{"formula": "SiC (silicon carbide)", "sg": "F-43m, No. 216", "case": "missing carbon atom in the carbon-terminated core of the 90° Shockley partial, Burgers vector 1/6⟨112⟩, line along ⟨110⟩, glide plane (111), core structure: glide set, with the double-period reconstruction, one defect per 12.3 Å of line", "xc": "DFT (r2SCAN)", "core-centre distance of the minimum-energy site, charge 0 [angstrom]": 0.7, "ΔV/V (Voronoi) of its most favorable site in the clean core (q = 0) [%]": -5.6}